First-principles data

| Formula | System | Method | Remark | Result |
|---|---|---|---|---|
| PtSe2 monolayer on a polar CuBiP2Se6 monolayer | commensurate √3×√3 on 1×1 cells, rotated by 30°, strain applied to the polar layer, as its dipole turns from pointing away from PtSe2 to pointing at it | rev-vdW-DF2 | not checked against measurements; sensitive to the choice of valence shells | energy change ΔE -0.38 meV Å⁻² |
| monolayer GaSe on a polar monolayer of α-In2Se3-type Al2Se3 | 1×1 on 1×1 cells, the polar layer strained to fit, as the polar layer's dipole switches from away from GaSe to toward it | HSE06-D3(BJ) on r2SCAN+rVV10 geometries | not checked against measurements | energy change ΔE 1.05 meV Å⁻²; change in electrostatic potential discontinuity (vacuum above the slab minus vacuum below it) 3.868 V |